Al8 Co1 Fe4 Ni3 (Pm-3m) by GGA-PBE => v_t (polycrystal) 4.304 km/s, elastic Debye temperature θ_D 623.0 K
ordered BaSi0.75Ge0.25O3 (P1) by rigid-ion Morse (force field) => v_t (polycrystal) 2.117 km/s, elastic Debye temperature θ_D 274.4 K
ordered CdTe0.5Se0.25S0.25 (P-42m) by SevenNet-l3i5 (machine-learned potential) => v_t (polycrystal) 1.552 km/s, elastic Debye temperature θ_D 163.8 K
ordered Al0.5In0.5I3O9 (P3) by SevenNet-0+D3(BJ) (machine-learned potential) => v_t (polycrystal) 1.750 km/s, elastic Debye temperature θ_D 235.4 K
Ge1 O6 Si1 Sn1 (P1) by rigid-ion Morse (force field) => v_t (polycrystal) 1.907 km/s, elastic Debye temperature θ_D 245.9 K
Cl8 K2 Mn1 Na4 (I4/mmm) by PET-OMat-S (machine-learned potential) => v_t (polycrystal) 2.393 km/s, elastic Debye temperature θ_D 261.3 K
ordered Cs0.5K1.5Se2.5S0.5 (P1) by PET-OMAD-S+D3(BJ) (machine-learned potential) => v_t (polycrystal) 1.758 km/s, elastic Debye temperature θ_D 191.9 K
Bi1 Co4 Sb3 Zr4 (P-43m) by PET-OMat-S (machine-learned potential) => v_t (polycrystal) 3.030 km/s, elastic Debye temperature θ_D 373.1 K
Co2 Cu1 Ni2 Pd3 (Pmm2) by EAM (force field) => v_t (polycrystal) 2.218 km/s, elastic Debye temperature θ_D 318.1 K
F7 H1 Mg2 Zn2 (Cm) by PET-MAD-S 1.6 (machine-learned potential) => v_t (polycrystal) 3.287 km/s, elastic Debye temperature θ_D 492.1 K
In1 Lu2 O6 Sb1 (R3) by GGA-PBE => v_t (polycrystal) 2.552 km/s, elastic Debye temperature θ_D 350.3 K
Fe2 In3 S8 Sc1 (R-3m) by MACE-MPA-0 (machine-learned potential) => v_t (polycrystal) 2.579 km/s, elastic Debye temperature θ_D 309.9 K
Ta3Nb4VC5N3 (Cm) by MACE-MPA-0 (machine-learned potential) => v_t (polycrystal) 3.021 km/s, elastic Debye temperature θ_D 452.5 K
ordered Ba0.25Ca0.75FCl (I4mm) by PET-MAD-S 1.6 (machine-learned potential) => v_t (polycrystal) 2.412 km/s, elastic Debye temperature θ_D 301.3 K
Cr3 Mo1 (Fm-3m) by MACE-MPA-0 (machine-learned potential) => v_t (polycrystal) 3.706 km/s, elastic Debye temperature θ_D 525.6 K
Mn3 S4 Zn1 (Pm-3m) by PET-OMat-S (machine-learned potential) => v_t (polycrystal) 3.065 km/s, elastic Debye temperature θ_D 390.9 K
ordered Li2Se0.75S0.25 (Pm-3m) by MACE-MPA-0 (machine-learned potential) => v_t (polycrystal) 3.302 km/s, elastic Debye temperature θ_D 415.1 K
Ti2CN (P4/mmm) by LDA => v_t (polycrystal) 6.447 km/s, elastic Debye temperature θ_D 1007 K
MgCdHg3ZnTe6 (P1) by SevenNet-l3i5 (machine-learned potential) => v_t (polycrystal) 1.413 km/s, elastic Debye temperature θ_D 144.1 K
Hg3ZnSe2TeS (Pm) by PET-MAD-S 1.6 (machine-learned potential) => v_t (polycrystal) 1.457 km/s, elastic Debye temperature θ_D 160.1 K
Sc6Al3InN10 (Pm) by PET-MAD-S 1.6 (machine-learned potential) => v_t (polycrystal) 5.645 km/s, elastic Debye temperature θ_D 848.0 K
ordered Sn0.5Si0.25Ge0.25O2 (Pmmm) by GGA-PBEsol => v_t (polycrystal) 4.142 km/s, elastic Debye temperature θ_D 628.0 K
ordered Ba2ZnAs0.5P0.5Bi (Cm) by PET-OMat-S (machine-learned potential) => v_t (polycrystal) 1.622 km/s, elastic Debye temperature θ_D 165.1 K
Zn4Se2STe (Pm) by r2SCAN+D3(BJ) => v_t (polycrystal) 2.401 km/s, elastic Debye temperature θ_D 281.9 K